First-principles data

Compound & Symmetry & System & Theory & Remark & Result \\
\hline
SnZn$_4$O$_5$ & Imm2 & - & MACE-MPA-0 (machine-learned potential) & - & lowest optical phonon frequency at Γ (imaginary shown as negative) 48.32 cm-1 \\
Mn$_2$TiSnO$_6$ & R3 & - & rigid-ion Morse (force field) & - & cell volume per atom 11.3 Å³/atom \\
CoNi2AgAl4 & P4/mmm & - & revTPSS & doubtful: it includes the strain energy of another functional's geometry & E$_f$ -0.43 eV atom⁻¹ \\
CoBr2 & - & sheet, +3% biaxial strain in its plane & HSE & - & electron affinity 3.90 eV \\